Simulation summary

Crystal & Space group & Case & Theory & Remark & Result \\
\hline
SSeTi & P$\bar{3}$m1 & at 2 GPa & rev-vdW-DF2 & - & single-crystal elastic constant C33 79.50 GPa; single-crystal elastic constant C44 25.81 GPa \\
Ba$_{3}$Pb$_{2}$S$_{2}$Sr$_{3}$ & P$\bar{4}$m2 & - & PET-OMat-S (machine-learned potential) & without LO-TO splitting & top zone-centre optical mode 266 cm^-1 \\
CoFeNiPt & Pmmm & - & r2SCAN & doubtful: it includes the strain energy of another functional's geometry & formation enthalpy -0.22 eV per atom \\
t-Te & - & at 1.5 GPa & PBE+rVV10L & - & lowest ω$_{opt}$(Γ) (< 0 if imaginary) 80.06 cm^-1 \\
ClPZn$_{2}$ & P3m1 & +3% biaxial strain in the (0001) plane, other dimensions held & HSE06 & - & calculated bandgap energy 0.56 eV \\
In4GaP3Sb2 & R3m & -4.5% biaxial strain in the (11-20) plane & SevenNet-0 (machine-learned potential) & - & V/N 28.0 Å³ per atom \\
As$_{2}$MgSi & Pna2$_{1}$ & - & LDA & - & reciprocal of the direction-averaged inverse hole effective mass 0.282 m₀ \\
AgCu$_{2}$Sn & R3m & at 4 GPa & r2SCAN & - & lattice parameter a 4.412 angstrom; lattice constant c 21.75 angstrom; volumetric mass density 9.609 g cm⁻³; nearest-neighbor distance averaged over all atoms 2.601 angstrom; minimum first-shell distance around Cu 2.552 angstrom; distance from copper to the furthest atom in its first coordination sphere 3.211 angstrom \\